First-principles data

Calculations on TlCuS [No. 129] with r2SCAN yield a G of 10 GPa and a Young's modulus E of 27 GPa. With r2SCAN, we obtain for LiSc3Zr4Tc16 [P3m1] a G of 34 GPa and a Young's modulus E of 96 GPa. With r2SCAN, we obtain for Lu₂BeO₄ [No. 62] a G of 69 GPa and a Young's modulus E of 177 GPa. Calculations on Sb5Se8 [F-43m] with r2SCAN+rVV10 yield a G of 4 GPa and a Young's modulus E of 12 GPa. Calculations on Na₅NiO₄ [No. 61] with r2SCAN+U yield a G of 27 GPa and a Young's modulus E of 70 GPa. With r2SCAN, we obtain for WSi₂ [No. 21] a G of 196 GPa and a Young's modulus E of 460 GPa. As measured, WSi2 (I4/mmm) has a shear modulus of 204 GPa and a Young's modulus of 468 GPa. Calculations on CaO₂ [No. 15] with r2SCAN yield a G of 56 GPa and a Young's modulus E of 141 GPa. Calculations on Ir₃Si [No. 140] with r2SCAN yield a G of 121 GPa and a Young's modulus E of 324 GPa. Calculations on NbOCl₂ [No. 5] with r2SCAN+rVV10 yield a G of 25 GPa and a Young's modulus E of 61 GPa. Calculations on Tm₁₀AsS₁₁ [No. 12] with r2SCAN yield a G of 46 GPa and a Young's modulus E of 116 GPa. Calculations on Rb2BaCu [P-3m1] with r2SCAN yield a G of 2 GPa and a Young's modulus E of 6 GPa. Calculations on Zr₆NbN₇ [No. 148] with PBEsol yield a G of 158 GPa and a Young's modulus E of 399 GPa. Calculations on K3Ge [P1] with r2SCAN yield a G of 2 GPa and a Young's modulus E of 5 GPa. Calculations on jacutingaite (HgPt₂Se₃) with r2SCAN+rVV10 yield a G of 27 GPa and a Young's modulus E of 72 GPa. With r2SCAN, we obtain for Cd₃Ga₂As₂Se₂S [No. 44] a G of 25 GPa and a Young's modulus E of 66 GPa. With r2SCAN, we obtain for BePt₄S₅ [No. 115] a G of 39 GPa and a Young's modulus E of 107 GPa. With r2SCAN+rVV10, we obtain for (OF₂)(PF₅) [No. 6] a G of 4 GPa and a Young's modulus E of 11 GPa. With r2SCAN, we obtain for InGaF₆ [No. 201] a G of 32 GPa and a Young's modulus E of 74 GPa. With r2SCAN, we obtain for HBO₂ [No. 9] a G of 75 GPa and a Young's modulus E of 167 GPa. With r2SCAN+U, we obtain for Zn₂FeWO₆ [No. 1] a G of 60 GPa and a Young's modulus E of 159 GPa. Calculations on CuCo₃O₄ [No. 140] with r2SCAN+U yield a G of 71 GPa and a Young's modulus E of 188 GPa. Calculations on NaLaSn₂(P₂S₆)₂ [No. 1] with r2SCAN yield a G of 14 GPa and a Young's modulus E of 36 GPa. Calculations on Y₂CF₂ [No. 164] with r2SCAN yield a G of 75 GPa and a Young's modulus E of 187 GPa. Calculations on CaMgSn2O6 [R3] with r2SCAN yield a G of 70 GPa and a Young's modulus E of 180 GPa. Calculations on Ba₂OsIr₃B₄ [No. 115] with r2SCAN yield a G of 61 GPa and a Young's modulus E of 153 GPa. Calculations on Sc₇Zn₃B₁₀ [No. 38] with r2SCAN yield a G of 114 GPa and a Young's modulus E of 269 GPa. With r2SCAN+rVV10, we obtain for Ta2SiTe4 [P-1] a G of 28 GPa and a Young's modulus E of 70 GPa. Calculations on NbMoSi₂N₅ [No. 156] with r2SCAN yield a G of 65 GPa and a Young's modulus E of 163 GPa. Calculations on Hf₂GeN₄ [No. 227] with r2SCAN yield a G of 140 GPa and a Young's modulus E of 349 GPa. With r2SCAN, we obtain for RaGeO₃ [No. 19] a G of 24 GPa and a Young's modulus E of 63 GPa. Calculations on Ca2VO3 [P-3m1] with r2SCAN+U yield a G of 93 GPa and a Young's modulus E of 227 GPa. Calculations on TiSn [P63/mmc] with r2SCAN yield a G of 31 GPa and a Young's modulus E of 84 GPa.